First-principles data

formula  case  method  remark  result
otherwise H-covered Si(001)-2×1, strained by −3.0% in its plane  reaction Cl* + H* → HCl(g) (recombinative desorption) with one atom from each of two neighbouring top atoms that aren't dimerised (SiH-Cl and SiH-H), 2.22 nm² cell  HSE06-D3(BJ)//r2SCAN+rVV10  r2SCAN+rVV10 missed its lab check on barriers; a lower path may exist  activation energy 2.11 eV; reverse activation barrier measured from the adsorbed final state 1.42 eV
amorphous SiO2 with 4.1 OH/nm²  reaction O-H* + Mo(C6H6)2 → O-Mo(C6H6)(C6H6·H)*, 1.45 nm² supercell  rev-vdW-DF2//r2SCAN+rVV10  r2SCAN+rVV10 missed its lab check on barriers; a lower path may exist; one patch of a glass that a learned potential made; the slab has a lower form  activation barrier from the adsorbed state 0.95 eV